According to ωB97M-V/SMD//B3LYP-D4, the second intermediate in the aqueous oxidation of the Ge-Si bond of Ge(OH)3-SiH3 (a cluster model of SiGe) by H2O2 with HCl (3 further explicit waters, etchant at 1 mol/L, its parts already together, multistep oxidation; at this point: with the bond broken and nothing in its place) has a net atomic charge of the germanium centre from intrinsic atomic orbitals of 0.93 e and an IAO-derived partial atomic charge on the Si being displaced of 0.97 e.
According to ωB97M-V/SMD//B3LYP-D4, the third transition state in the aqueous cleavage of the Ge-Ge bond of GeH2(OH)-GeH3 (a cluster model of germanium) by water (helped by NH3) (3 further explicit waters, etchant at 1 mol/L, associative path; at this point: H transfer) has a net atomic charge of the germanium centre from intrinsic atomic orbitals of 1.13 e and an IAO-derived partial atomic charge on the Ge being displaced of -0.09 e.